{"formula": "KFe3GeO7", "sg": "P3, #143", "xc": "r²SCAN", "atomic volume [Å³/atom]": 13.0}
{"formula": "UIrSi", "sg": "Pnma", "xc": "r²SCAN", "formation energy [eV/atom]": -0.85}
{"formula": "BaCrO3", "sg": "P63/mmc, #194", "xc": "r²SCAN+U", "density ρ [g/cm^3]": 5.75, "electronic density of states at the Fermi level N(EF) [per eV per atom]": 0.37}
{"formula": "Bi2HgTe3", "sg": "P-3m1, #164", "xc": "r²SCAN+rVV10", "atomic volume [Å³/atom]": 33.1}